Calculated properties

At the DFT-r2SCAN level, cubic MnFe₇ (space group #229) shows a field gradient Vzz (Mn) of 0.00 ×10²¹ V/m².

According to DFT-r2SCAN, 119Sn Mössbauer spectroscopy of triclinic Ag₅Ga₂Sn₂ (space group #2) has an isomer shift against CaSnO3 or SnO2 (Sn) of 2.61 mm/s, a quadrupole splitting (Sn) of 0.97 mm/s, a field gradient Vzz (Sn) of -11.6 ×10²¹ V/m² and a field gradient's asymmetry (Sn) of 0.18.

According to DFT-r2SCAN, BaTeO3 (space group P21) has a distance to the next valence band of 0.03 eV.

According to r²SCAN with spin–orbit coupling, monoclinic CsCdAsO₄ (space group #11) has a r2SCAN gap with the coupling of 3.31 eV.